| formula | symmetry | system | method | remark | result |
|---|---|---|---|---|---|
| Ca2RuRh3Si4 | P-4m2 | neutral Ru_i, 30-atom simulation cell | HSE06 | - | density of states within about 0.4 eV of the Fermi energy 0.296 states/eV per atom |
| beta-PdCu | - | - | WC | doubtful: the average over energy may be far from the value at the Fermi level itself, and can even change the other way | density of states within about 0.4 eV of the Fermi energy 1.128 states/eV per atom |
| Y9In3O2 | P-3m1 | - | r2SCAN | - | density of states within about 0.4 eV of the Fermi energy 0.786 states/eV per atom |
| Ti5Te4 | I4/m | Co_Ti (7-fold site), substitution level 1/15 | LDA | - | density of states within about 0.4 eV of the Fermi energy 0.988 states/eV per atom |
| Ti7Al6 | R-3m | neutral V_Ti (16-fold site), 52-atom simulation cell | PBEsol | - | density of states within about 0.4 eV of the Fermi energy 0.841 states/eV per atom |
| YScPd | Pnma | - | PBEsol | - | density of states within about 0.4 eV of the Fermi energy 1.069 states/eV per atom |
| Ru4Zn23In | Cmmm | - | PBEsol | - | density of states within about 0.4 eV of the Fermi energy 0.367 states/eV per atom |
| Ta5NbC3Se6 | Cm | - | rVV10 | - | density of states within about 0.4 eV of the Fermi energy 0.245 states/eV per atom; mixing energy relative to Nb2CSe2 and Ta2CSe2 in the R-3m structure -1.840 meV per atom |
| Ca2Rh | I4/mcm | - | N12 | - | density of states within about 0.4 eV of the Fermi energy 0.607 states/eV per atom |
| UAsSb | P4/nmm | - | LDA | - | density of states within about 0.4 eV of the Fermi energy 2.027 states/eV per atom; largest local spin magnetic moment μ_spin 1.524 Bohr magnetons |
| Nb2Ti3C5 | R-3m | Ge_C (site 2 of 3), substitution level 1/20 | PBEsol | - | density of states within about 0.4 eV of the Fermi energy 0.315 states/eV per atom |
| A15 Nb3Te | - | Y_Nb, substitution level 1/24 | HSE06 | - | density of states within about 0.4 eV of the Fermi energy 0.389 states/eV per atom |
| Sc5Si2Bi | Fmmm | neutral V_Bi, 32-atom simulation cell | r2SCAN | - | density of states within about 0.4 eV of the Fermi energy 1.134 states/eV per atom |
| marcasite-type NiSe2 | Pnnm | Pt substituting for Ni, 1 in 8 | PBEsol | - | density of states within about 0.4 eV of the Fermi energy 0.637 states/eV per atom |
| MAX-phase Nb2GaC | - | - | rSCAN | - | density of states within about 0.4 eV of the Fermi energy 0.398 states/eV per atom |
| Y4O | Pm-3m | neutral V_Y (12-fold site), 35-atom simulation cell | r2SCAN | - | density of states within about 0.4 eV of the Fermi energy 1.106 states/eV per atom |
| Ge5Si2C | Pm | Sb_Ge (site 3 of 5), substitution level 1/20 | PBEsol | - | density of states within about 0.4 eV of the Fermi energy 0.149 states/eV per atom |
| NbWMo2Se8 | Cm | neutral W_Mo (site 2 of 2), 24-atom simulation cell | optB88-vdW | - | density of states within about 0.4 eV of the Fermi energy 0.338 states/eV per atom |
| Ti2MnSe6 | C2/m | In_Ti, substitution level 1/6 | r²SCAN+rVV10 | - | density of states within about 0.4 eV of the Fermi energy 0.269 states/eV per atom; spin polarization around the Fermi energy 23.55 %; net spin magnetic moment per cell 8.74 Bohr magnetons; largest local spin magnetic moment μ_spin 3.306 Bohr magnetons |
| La9In3C2 | P-3m1 | - | r²SCAN+SOC | - | density of states within about 0.4 eV of the Fermi energy 0.756 states/eV per atom |
| Nb5Se4 | I4/m | Ti_Nb (7-fold site), substitution level 1/15 | PBEsol | - | density of states within about 0.4 eV of the Fermi energy 0.545 states/eV per atom |
| NpAl4 | Imma | In_Al (11-fold site), 6.25% In doping | PBEsol | not the ground state | density of states within about 0.4 eV of the Fermi energy 1.462 states/eV per atom; spin polarization around the Fermi energy 67.87 %; net spin magnetic moment per cell 16.58 Bohr magnetons; largest local spin magnetic moment μ_spin 3.501 Bohr magnetons |
| L10 CoPt | P4/mmm | Mo_Pt, substitution level 1/16 | PBEsol | doubtful | density of states within about 0.4 eV of the Fermi energy 1.197 states/eV per atom; spin polarization around the Fermi energy -48.41 %; net spin magnetic moment per cell 31.07 Bohr magnetons; largest local spin magnetic moment μ_spin 1.798 Bohr magnetons |
| B2 FeAl | - | Ir_Fe, substitution level 1/16 | LDA | - | density of states within about 0.4 eV of the Fermi energy 1.216 states/eV per atom; spin polarization around the Fermi energy -51.29 %; net spin magnetic moment per cell 9.74 Bohr magnetons; largest local spin magnetic moment μ_spin 0.723 Bohr magnetons |
| Co3Ni2Si10 | I4/mmm | - | r2SCAN | - | density of states within about 0.4 eV of the Fermi energy 0.197 states/eV per atom |
| Ba3In5 | P6_3/mmc | Pb_In (3-fold site), substitution level 1/20 | r2SCAN | - | density of states within about 0.4 eV of the Fermi energy 0.467 states/eV per atom |
| La2Y3ScTe6 | P-1 | neutral Sc_Y (site 2 of 2), 36-atom simulation cell | PBEsol | - | density of states within about 0.4 eV of the Fermi energy 0.694 states/eV per atom |
| Ca2Zn2In | P4/mbm | - | LDA | - | density of states within about 0.4 eV of the Fermi energy 0.596 states/eV per atom |
| SrMg4Zn | Pmma | - | HLE17 | - | density of states within about 0.4 eV of the Fermi energy 0.500 states/eV per atom |
| V5IrGa2 | I4/mmm | - | r2SCAN | - | density of states within about 0.4 eV of the Fermi energy 1.059 states/eV per atom |
| GdPdCd | P-62m | - | r2SCAN | - | density of states within about 0.4 eV of the Fermi energy 0.618 states/eV per atom; spin polarization around the Fermi energy 8.64 %; largest local spin magnetic moment μ_spin 6.913 Bohr magnetons |
| Sc3URe8 | P3m1 | - | MS1 | - | density of states within about 0.4 eV of the Fermi energy 1.053 states/eV per atom; spin polarization around the Fermi energy 12.49 %; largest local spin magnetic moment μ_spin 1.038 Bohr magnetons |